Relaxed structures from a DFT study of SiHCl3 adsorbed on Si-terminated C54-TiSi2(111) precovered with 13.2 F per nm²

They can include metastable forms and reference structures, such as a clean host or a free molecule. Learned potentials proposed many of the starting structures, and made any amorphous part.

A slab (Cl3F18HSi49Ti24), relaxed in rev-vdW-DF2 with the first 30 atoms held:
95
Lattice="11.8869 0 0 -3.2621 11.4608 0 0 0 27.5" pbc="T T F"
Si 0.07 2.651 6
Si 6.014 2.651 6
Si 2.945 6.471 6
Si 8.889 6.471 6
Si -0.123 10.292 6
Si 5.82 10.292 6
Si 3.042 1.896 6.934
Si 8.986 1.896 6.934
Si -0.026 5.716 6.934
Si 5.917 5.716 6.934
Si 2.849 9.536 6.934
Si 8.792 9.536 6.934
Ti 5.072 0.384 7.256
Ti 11.016 0.384 7.256
Ti 2.004 4.204 7.256
Ti 7.947 4.204 7.256
Ti -1.065 8.024 7.256
Ti 4.879 8.024 7.256
Ti -0.968 3.448 8.19
Ti 4.975 3.448 8.19
Ti 1.907 7.269 8.19
Ti 7.85 7.269 8.19
Ti -1.162 11.089 8.19
Ti 4.782 11.089 8.19
Si 1.062 1.936 8.512
Si 7.005 1.936 8.512
Si 3.937 5.757 8.512
Si 9.88 5.757 8.512
Si 0.868 9.577 8.512
Si 6.812 9.577 8.512
Si 4.021 1.196 9.422
Si 9.948 1.2 9.414
Si 0.946 5.028 9.41
Si 6.874 5.013 9.429
Si -2.109 8.829 9.435
Si 3.813 8.838 9.415
Si 2.909 3.441 9.676
Si 8.831 3.462 9.684
Si -0.152 7.265 9.715
Si 5.781 7.288 9.683
Si 2.686 11.087 9.658
Si 8.655 11.107 9.713
Si 2.877 6.531 10.595
Si 0.028 2.683 10.732
Si 8.846 6.478 10.736
Si 5.821 10.319 10.718
Si 5.918 2.659 10.75
Si -0.205 10.301 10.768
Ti 7.956 1.151 10.941
Ti 2.026 1.172 11.014
Ti -1.045 4.99 11.008
Ti 4.844 4.991 10.979
Ti 1.797 8.791 10.985
Ti 7.788 8.794 11.03
Si 3.718 10.359 11.848
Ti 4.946 0.322 11.931
Si 9.817 2.735 11.913
Ti 1.893 4.214 11.871
Si 6.753 6.537 11.916
Ti 4.714 7.99 11.941
Ti 10.846 0.395 11.96
Ti 7.745 4.172 11.954
Ti -1.187 7.923 11.989
Si 0.997 6.513 12.083
Si 3.944 2.687 12.16
Si -2.192 10.366 12.153
Si 3.514 5.65 13.189
Si 1.421 1.717 13.412
Si 10.164 5.356 13.406
Si 7.095 9.229 13.418
Si 1.244 9.268 13.412
F 3.648 7.275 13.633
F 1.262 3.39 13.729
F 0.869 10.91 13.692
F -0.174 1.382 13.811
F 6.567 3.532 13.844
F 8.591 4.912 13.833
F 9.891 6.99 13.759
F 5.49 8.881 13.793
F -2.074 10.426 13.806
F 6.901 10.888 13.756
F -0.243 8.686 13.886
F 6.046 1.098 13.969
Si 5.274 2.538 14.085
F 4.107 5.086 14.594
F -0.949 4.894 14.73
F 2.092 9.017 14.745
F 2.21 1.341 14.755
H 9.201 1.943 14.773
F 7.777 8.707 14.763
F 4.895 2.657 15.612
Si 9.071 1.603 16.208
Cl 4.756 11.317 16.375
Cl 10.916 1.388 17.043
Cl 8.048 3.113 17.128

A slab (Cl3F18HSi49Ti24), relaxed in rev-vdW-DF2 with the first 30 atoms held:
95
Lattice="11.8869 0 0 -3.2621 11.4608 0 0 0 27.5" pbc="T T F"
Si 0.07 2.651 6
Si 6.014 2.651 6
Si 2.945 6.471 6
Si 8.889 6.471 6
Si -0.123 10.292 6
Si 5.82 10.292 6
Si 3.042 1.896 6.934
Si 8.986 1.896 6.934
Si -0.026 5.716 6.934
Si 5.917 5.716 6.934
Si 2.849 9.536 6.934
Si 8.792 9.536 6.934
Ti 5.072 0.384 7.256
Ti 11.016 0.384 7.256
Ti 2.004 4.204 7.256
Ti 7.947 4.204 7.256
Ti -1.065 8.024 7.256
Ti 4.879 8.024 7.256
Ti -0.968 3.448 8.19
Ti 4.975 3.448 8.19
Ti 1.907 7.269 8.19
Ti 7.85 7.269 8.19
Ti -1.162 11.089 8.19
Ti 4.782 11.089 8.19
Si 1.062 1.936 8.512
Si 7.005 1.936 8.512
Si 3.937 5.757 8.512
Si 9.88 5.757 8.512
Si 0.868 9.577 8.512
Si 6.812 9.577 8.512
Si 4.042 1.202 9.423
Si 9.939 1.191 9.417
Si 0.948 5.026 9.41
Si 6.885 5.015 9.437
Si -2.125 8.825 9.422
Si 3.815 8.845 9.416
Si 2.908 3.442 9.683
Si 8.825 3.465 9.668
Si -0.177 7.255 9.708
Si 5.787 7.285 9.706
Si 2.704 11.069 9.673
Si 8.653 11.11 9.684
Si 2.858 6.523 10.599
Si 0.065 2.677 10.734
Si 5.924 2.68 10.745
Si -0.176 10.333 10.684
Si 5.777 10.307 10.716
Si 8.813 6.473 10.82
Ti 7.933 1.14 10.94
Ti 1.771 8.779 10.947
Ti 2.044 1.166 11.017
Ti -1.05 4.956 10.976
Ti 4.857 5.025 10.984
Ti 7.769 8.808 11.015
Ti 4.96 0.361 11.915
Ti 10.885 0.359 11.946
Si 9.84 2.688 11.852
Ti 1.895 4.205 11.896
Ti 4.681 8.002 11.933
Si 3.689 10.356 11.946
Ti 7.785 4.139 11.968
Ti -1.183 7.972 11.979
Si -2.154 10.364 12.03
Si 0.937 6.479 12.065
Si 3.967 2.72 12.165
Si 6.774 6.54 12.187
Si 3.561 5.672 13.185
Si 1.38 9.311 13.28
Si 1.449 1.664 13.402
Si 10.331 5.305 13.405
Si 7.092 9.301 13.413
F -1.473 9.549 13.445
F 3.593 7.311 13.641
F 0.884 10.858 13.712
F 6.775 10.96 13.692
F -0.149 1.341 13.805
F 1.358 3.322 13.788
F 6.638 3.527 13.841
F 8.788 4.807 13.844
F 6.925 6.523 13.834
F -1.735 6.954 13.807
F 5.534 8.847 13.837
F 6.022 1.111 13.998
Si 5.304 2.58 14.088
F 4.117 5.126 14.608
F 2.197 1.149 14.725
F -0.758 4.818 14.708
H 9.269 2.058 14.767
F 1.533 8.732 14.76
F 7.906 9 14.753
F 4.927 2.727 15.614
Si 9.152 1.779 16.216
Cl 8.126 0.024 16.46
Cl 11.006 1.618 17.045
Cl 8.114 3.304 17.089

A slab (Cl3F18HSi49Ti24), relaxed in rev-vdW-DF2 with the first 30 atoms held:
95
Lattice="11.8869 0 0 -3.2621 11.4608 0 0 0 27.5" pbc="T T F"
Si 0.07 2.651 6
Si 6.014 2.651 6
Si 2.945 6.471 6
Si 8.889 6.471 6
Si -0.123 10.292 6
Si 5.82 10.292 6
Si 3.042 1.896 6.934
Si 8.986 1.896 6.934
Si -0.026 5.716 6.934
Si 5.917 5.716 6.934
Si 2.848 9.536 6.934
Si 8.792 9.536 6.934
Ti 5.072 0.384 7.256
Ti 11.016 0.384 7.256
Ti 2.004 4.204 7.256
Ti 7.947 4.204 7.256
Ti -1.065 8.024 7.256
Ti 4.878 8.024 7.256
Ti -0.968 3.448 8.19
Ti 4.975 3.448 8.19
Ti 1.907 7.269 8.19
Ti 7.85 7.269 8.19
Ti -1.162 11.089 8.19
Ti 4.782 11.089 8.19
Si 1.062 1.936 8.512
Si 7.005 1.936 8.512
Si 3.937 5.757 8.512
Si 9.88 5.757 8.512
Si 0.868 9.577 8.512
Si 6.812 9.577 8.512
Si 3.996 1.184 9.44
Si 9.963 1.184 9.426
Si 0.965 5.017 9.434
Si 6.879 4.979 9.42
Si -2.111 8.828 9.434
Si 3.826 8.839 9.423
Si 5.747 7.254 9.635
Si 2.898 3.415 9.677
Si 8.882 3.453 9.726
Si -0.144 7.25 9.698
Si 2.734 11.081 9.665
Si 8.635 11.081 9.727
Si 5.915 2.675 10.625
Si -0.225 10.325 10.618
Si 0.012 2.657 10.688
Si 2.825 6.507 10.654
Si 8.876 6.473 10.723
Si 5.714 10.302 10.777
Ti 7.742 8.742 10.91
Ti 7.947 1.192 10.972
Ti -1.021 4.975 11.039
Ti 4.83 4.968 10.95
Ti 1.797 8.823 10.993
Ti 2.013 1.142 11.091
Ti 4.931 0.345 11.839
Si 6.729 6.489 11.836
Ti 1.928 4.195 11.885
Ti -1.143 8.028 11.894
Ti 4.738 7.964 11.906
Ti 10.84 0.385 11.978
Ti 7.763 4.109 11.96
Si 9.919 2.72 12.107
Si -2.276 10.214 12.109
Si 3.709 10.357 12.222
Si 4.025 2.673 12.256
Si 0.934 6.469 12.324
Si 6.585 1.766 13.167
Si 3.651 5.656 13.247
Si 0.522 9.543 13.263
Si 10.123 5.505 13.405
F 1.803 1.201 13.466
F 8.748 10.696 13.534
F 6.616 3.433 13.601
F 0.965 3.477 13.648
F 3.589 7.362 13.551
F 0.583 11.224 13.563
Si 0.308 1.92 13.653
F 8.501 5.176 13.755
F -1.869 7.161 13.766
F 3.806 2.887 13.887
F 5.837 8.755 13.935
F 0.918 6.647 13.973
F 6.298 11.259 13.961
Si 5.059 10.194 14.117
F 7.175 1.268 14.601
F 4.36 5.34 14.652
F 1.21 9.164 14.667
F -1.132 4.939 14.762
F 0.023 1.741 15.213
H 9.322 2.706 15.577
F 4.623 10.203 15.633
Si 8.87 3.005 16.95
Cl 7.219 4.212 16.854
Cl 8.393 1.26 17.896
Cl 10.356 3.954 17.975

A slab (Cl3F18HSi49Ti24), relaxed in rev-vdW-DF2 with the first 30 atoms held:
95
Lattice="11.8869 0 0 -3.2621 11.4608 0 0 0 27.5" pbc="T T F"
Si 0.07 2.651 6
Si 6.014 2.651 6
Si 2.945 6.471 6
Si 8.889 6.471 6
Si -0.123 10.292 6
Si 5.82 10.292 6
Si 3.042 1.896 6.934
Si 8.986 1.896 6.934
Si -0.026 5.716 6.934
Si 5.917 5.716 6.934
Si 2.849 9.536 6.934
Si 8.792 9.536 6.934
Ti 5.072 0.384 7.256
Ti 11.016 0.384 7.256
Ti 2.004 4.204 7.256
Ti 7.947 4.204 7.256
Ti -1.065 8.024 7.256
Ti 4.879 8.024 7.256
Ti -0.968 3.448 8.19
Ti 4.975 3.448 8.19
Ti 1.907 7.269 8.19
Ti 7.85 7.269 8.19
Ti -1.162 11.089 8.19
Ti 4.782 11.089 8.19
Si 1.062 1.936 8.512
Si 7.005 1.936 8.512
Si 3.937 5.757 8.512
Si 9.88 5.757 8.512
Si 0.868 9.577 8.512
Si 6.812 9.577 8.512
Si 4.007 1.205 9.394
Si 9.939 1.188 9.441
Si 0.948 5.004 9.44
Si 6.88 5.037 9.421
Si -2.117 8.842 9.403
Si 3.825 8.841 9.433
Si 2.902 3.434 9.686
Si 8.85 3.463 9.716
Si -0.163 7.257 9.7
Si 5.76 7.287 9.672
Si 2.698 11.086 9.678
Si 8.634 11.113 9.668
Si 5.927 2.741 10.563
Si 2.879 6.477 10.66
Si 8.892 6.527 10.722
Si -0.151 10.324 10.662
Si -0.009 2.64 10.837
Si 5.709 10.286 10.779
Ti 2.03 1.15 10.976
Ti 7.911 1.18 11.007
Ti -1.072 4.947 11.004
Ti 4.862 4.983 10.976
Ti 1.8 8.766 10.999
Ti 7.771 8.825 10.98
Ti 4.903 0.375 11.883
Ti 1.946 4.19 11.926
Ti 7.812 4.252 11.948
Si 6.787 6.579 11.873
Ti 10.866 0.273 11.97
Si 0.889 6.443 12.013
Ti 4.669 7.919 11.961
Ti -1.15 8.011 11.95
Si -2.131 10.361 11.969
Si 3.985 2.705 12.085
Si 3.7 10.338 12.147
Si 9.83 2.671 12.184
Si 6.38 2.132 12.865
Si 1.338 9.272 13.301
Si 1.497 1.572 13.393
Si 10.284 5.445 13.428
Si 7.146 9.152 13.396
F -1.44 9.642 13.415
F 3.699 7.064 13.655
F 6.796 10.778 13.738
F 1.047 10.881 13.727
F 9.933 2.674 13.833
F 1.221 3.2 13.769
F 6.818 3.448 13.805
F 8.665 5.177 13.804
F -1.673 7.119 13.776
F 5.634 8.585 13.846
F 3.871 10.477 13.795
F -0.009 1.008 13.859
Si 3.075 5.498 13.905
F 4.411 4.851 14.551
F 2.356 1.155 14.682
F 7.985 8.756 14.698
F -0.853 4.996 14.761
F 1.3 8.648 14.765
F 2.158 5.763 15.192
Cl 5.312 1.385 16.121
Cl 8.626 1.129 16.152
Si 6.915 0.542 17.096
Cl 3.484 9.97 17.054
H 6.919 1.014 18.492

A slab (F18Si48Ti24), relaxed in rev-vdW-DF2 with the first 30 atoms held:
90
Lattice="11.8869 0 0 -3.2621 11.4608 0 0 0 27.5" pbc="T T F"
Si 0.07 2.651 6
Si 6.014 2.651 6
Si 2.945 6.471 6
Si 8.889 6.471 6
Si -0.123 10.292 6
Si 5.82 10.292 6
Si 3.042 1.896 6.934
Si 8.986 1.896 6.934
Si -0.026 5.716 6.934
Si 5.917 5.716 6.934
Si 2.849 9.536 6.934
Si 8.792 9.536 6.934
Ti 5.072 0.384 7.256
Ti 11.016 0.384 7.256
Ti 2.004 4.204 7.256
Ti 7.947 4.204 7.256
Ti -1.065 8.024 7.256
Ti 4.879 8.024 7.256
Ti -0.968 3.448 8.19
Ti 4.975 3.448 8.19
Ti 1.907 7.269 8.19
Ti 7.85 7.269 8.19
Ti -1.162 11.089 8.19
Ti 4.782 11.089 8.19
Si 1.062 1.936 8.512
Si 7.005 1.936 8.512
Si 3.937 5.757 8.512
Si 9.88 5.757 8.512
Si 0.868 9.577 8.512
Si 6.812 9.577 8.512
Si 4.019 1.196 9.422
Si 9.949 1.202 9.414
Si 0.946 5.026 9.411
Si 6.875 5.011 9.43
Si -2.109 8.83 9.435
Si 3.813 8.837 9.415
Si 2.911 3.44 9.678
Si 8.834 3.462 9.687
Si -0.152 7.264 9.712
Si 5.782 7.287 9.683
Si 2.684 11.088 9.654
Si 8.654 11.108 9.716
Si 2.878 6.53 10.594
Si 0.026 2.684 10.733
Si 8.845 6.479 10.734
Si 5.822 10.321 10.716
Si 5.918 2.658 10.752
Si -0.208 10.301 10.767
Ti 7.957 1.152 10.942
Ti 2.025 1.173 11.017
Ti -1.046 4.991 11.006
Ti 4.845 4.989 10.979
Ti 1.794 8.789 10.982
Ti 7.787 8.795 11.029
Si 3.716 10.356 11.837
Ti 4.944 0.319 11.927
Si 9.821 2.739 11.922
Ti 1.896 4.213 11.871
Si 6.753 6.537 11.916
Ti 4.713 7.988 11.939
Ti 10.843 0.397 11.967
Ti 7.747 4.171 11.956
Ti -1.187 7.926 11.983
Si 0.997 6.512 12.081
Si 3.95 2.684 12.169
Si -2.195 10.367 12.156
Si 3.518 5.647 13.189
Si 1.411 1.719 13.417
Si 10.166 5.371 13.402
Si 7.088 9.234 13.415
Si 1.242 9.266 13.406
F 3.647 7.272 13.631
F 1.258 3.394 13.728
F 9.877 7.005 13.747
F 0.87 10.909 13.689
F -0.177 1.384 13.833
F 6.586 3.523 13.838
F 8.599 4.918 13.836
F 5.483 8.882 13.791
F -2.073 10.427 13.808
F 6.887 10.889 13.758
F -0.245 8.686 13.882
F 6.064 1.085 13.986
Si 5.296 2.526 14.087
F 4.113 5.085 14.593
F -0.929 4.937 14.723
F 2.089 9.013 14.74
F 2.214 1.347 14.753
F 7.771 8.707 14.758
F 4.934 2.665 15.618
